Computed values

La$_{6}$InGe$_{2}$ in P-62m, hexagonal by vdW-DF-C09 => computed band gap 0.00 eV
Pt$_{2}$Cu$_{5}$Ge in Pbam, orthorhombic by HSE06 hybrid DFT (remark: doubtful: it includes the strain energy of another functional's geometry) => formation energy -0.25 eV per atom
ScPd2Ga in P63/mmc, (11-20) surface, 10.6 Å film by HSE12s => density of states within about 0.2 eV of the Fermi level 0.470 states/eV per atom
SrLaCo in Cmcm, (001) surface, 3.9 Å film by HSE06 hybrid DFT => density of states within about 0.2 eV of the Fermi level 0.732 states/eV per atom
CdBi$_{2}$S$_{4}$ in C2/m, monoclinic by MACE-MPA-0 (machine-learned potential) => volume 25.5 Å³ per atom
high-pressure UO$_{3}$, (100)-oriented surface, 10.4 Å film by HSE06 hybrid DFT => ionization energy 7.93 eV
CrGaSe$_{3}$ in P2$_{1}$/m, monoclinic, nanosheet, 1 layer by r2SCAN meta-GGA (remark: doubtful) => electron effective mass 1.07 electron masses
Ti4Co7Ge6 in Im-3m, neutral O interstitial, 34-atom cell, from the pure elements by HSE06 hybrid DFT (remark: doubtful: it includes the strain energy of another functional's geometry) => formation energy -0.79 eV